We ran HISS on the PtRh4Ti5(101) surface in No. 123 (11.4 Å thick film) and found that its density of states N(E) averaged over approximately EF ± 0.2 eV is 0.357 states/eV per atom. When the Ba2PSb2Sc2(100) surface in No. 139 (9.8 Å thick film) is calculated with DFT-HSE06, the density of states N(E) averaged over approximately EF ± 0.2 eV is 0.407 states/eV per atom. We ran r2SCAN-L on PtSrZn in No. 187 and found that its density of states N(E) averaged over approximately EF ± 0.2 eV is 0.360 states/eV per atom and its average vF is 7.129 10⁵ m/s. When the AuBaMgZn(11-20) surface in No. 160 (9.4 Å thick film) is calculated with mBEEF, the density of states N(E) averaged over approximately EF ± 0.2 eV is 0.671 states/eV per atom. When AsNiSb in No. 31 is calculated with SCAN+rVV10, the density of states N(E) averaged over approximately EF ± 0.2 eV is 0.391 states/eV per atom. When the Ni3PtSc4(11-20) surface in No. 166 (11.2 Å thick film) is calculated with DFT-PBEsol, the density of states N(E) averaged over approximately EF ± 0.2 eV is 0.700 states/eV per atom. We ran DFT-PBEsol on a (101) film of Al3Nb5 (≈11 Å thick, Nb → Ta substitution at the outermost Nb sites) and found that its density of states N(E) averaged over approximately EF ± 0.2 eV is 0.902 states/eV per atom. We ran WC on a (001) film of MoSi2 (about 8 Å thick, with As for the outermost Si) and found that its density of states N(E) averaged over approximately EF ± 0.2 eV is 0.713 states/eV per atom. When a sheet of ordered AgBr0.5Cl1.5 in No. 6 (3-layer slab) is calculated with r2SCAN+D3(BJ), the density of states N(E) averaged over approximately EF ± 0.2 eV is 0.832 states/eV per atom. When the Cu4Sn2Sr(101) surface in No. 140 (8.4 Å thick film) is calculated with DFT-PBEsol, the density of states N(E) averaged over approximately EF ± 0.2 eV is 0.404 states/eV per atom. When Sn2V in No. 181 is calculated with DFT-r2SCAN, the density of states N(E) averaged over approximately EF ± 0.2 eV is 0.240 states/eV per atom, the DOS spin polarization near EF is -88.63 % and the largest atomic spin magnetic moment is 1.248 Bohr magnetons. We ran HSEsol on the (11-20) surface of Ca2Mg6Y in P6/mmm (13.6 Å film) (remark: doubtful) and found that its density of states N(E) averaged over approximately EF ± 0.2 eV is 0.862 states/eV per atom. We ran vdW-DF3-opt2 on Ba3NSn in No. 194 and found that its density of states N(E) averaged over approximately EF ± 0.2 eV is 0.960 states/eV per atom. We ran DFT-PBEsol on BaPtBi3 in Pmn21 and found that its density of states N(E) averaged over approximately EF ± 0.2 eV is 0.458 states/eV per atom, its G_Hill is 14.83 GPa, its Hill-averaged Young's modulus is 40.93 GPa, its Poisson's ratio (Voigt–Reuss–Hill average) is 0.380, its longitudinal sound speed in the polycrystalline material is 2.703 km/s and its transverse elastic wave velocity in the polycrystal is 1.188 km/s. We ran DFT-PBEsol on the Ge2LaMn6Sn4(10-11) surface in No. 191 (8.1 Å thick film) and found that its density of states N(E) averaged over approximately EF ± 0.2 eV is 0.636 states/eV per atom, its DOS spin polarization near EF is -6.79 % and its largest atomic spin magnetic moment is 3.157 Bohr magnetons. We ran DFT-r2SCAN on the AgCuSb(100) surface in No. 139 (8.3 Å thick film) and found that its density of states N(E) averaged over approximately EF ± 0.2 eV is 0.360 states/eV per atom. When the Co2CuNi(11-20) surface in No. 156 (6.2 Å thick film) is calculated with DFT-HSE06, the density of states N(E) averaged over approximately EF ± 0.2 eV is 0.239 states/eV per atom, the DOS spin polarization near EF is -13.37 % and the largest atomic spin magnetic moment is 2.145 Bohr magnetons. When the Sc2SiTe(10-10) surface in No. 166 (5.7 Å thick film) is calculated with DFT-r2SCAN, the density of states N(E) averaged over approximately EF ± 0.2 eV is 0.890 states/eV per atom. When the HfPtSr(100) surface in No. 129 (4.7 Å thick film) is calculated with DFT-r2SCAN, the density of states N(E) averaged over approximately EF ± 0.2 eV is 0.721 states/eV per atom. When the Bi2Fe(101) surface in No. 140 (10.9 Å thick film) is calculated with DFT-r2SCAN, the density of states N(E) averaged over approximately EF ± 0.2 eV is 0.620 states/eV per atom, the DOS spin polarization near EF is -28.15 % and the largest atomic spin magnetic moment is 2.856 Bohr magnetons. We ran DFT-PBEsol on the N5OZr6(010) surface in No. 12 (4.8 Å thick film) and found that its density of states N(E) averaged over approximately EF ± 0.2 eV is 0.699 states/eV per atom. We ran DFT-r2SCAN on the AgPt2(100) surface in No. 11 (8.1 Å thick film) and found that its density of states N(E) averaged over approximately EF ± 0.2 eV is 1.110 states/eV per atom. When CrGaIrRu in No. 216 is calculated with DFT (LDA) (remark: not the ground state), the density of states N(E) averaged over approximately EF ± 0.2 eV is 0.632 states/eV per atom, the average vF is 1.357 10⁵ m/s, the DOS spin polarization near EF is 93.78 % and the largest atomic spin magnetic moment is 1.997 Bohr magnetons. When the (110) surface of VS in Pnma (6.9 Å film) is calculated with vdW-DF-cx, the density of states N(E) averaged over approximately EF ± 0.2 eV is 1.018 states/eV per atom.